First-principles data

Formula & Case & Method & Remark & one-third of the trace of the ¹H hyperfine tensor [MHz] & ¹H hyperfine coupling tensor principal component (smallest in magnitude) [MHz] & Middle eigenvalue of the ¹H hyperfine matrix (ordered by magnitude) [MHz] & Principal value of A(¹H) with the largest magnitude [MHz] \\
\hline
low-density a-InGaZnO$_4$ model with ρ = 5.53 g·cm⁻³ & H atom (neighbours Zn at 1.67 Å (which has 4 O), Zn at 1.72 Å (4 O); nearest O at 2.24 and 2.48 Å) with the most spin in its sphere at interstitial H (charge 0; as H on metal; nearest metals Zn at 1.7 Å, Zn at 1.7 Å, Ga at 3.0 Å, Zn at 3.3 Å and In at 3.4 Å) & DFT (r2SCAN) & a learned potential made the glass; the structure isn't a minimum in HSE06; this form is never the stable one in HSE06 & 598 & 596 & 597 & 600 \\